Calculated properties

We ran PET-OMat-S (machine-learned potential) on tetragonal Pd$_{11}$NiCo$_2$Sb$_2$ (space group No. 139) and found that its transverse speed of sound in a polycrystal is 2.066 km/s and its elastic Debye temperature is 279.1 K.
We ran r2SCAN meta-GGA on orthorhombic ordered LaPtSi$_{0.5}$Ge$_{1.5}$ (space group No. 38) and found that its transverse speed of sound in a polycrystal is 2.343 km/s and its elastic Debye temperature is 283.2 K.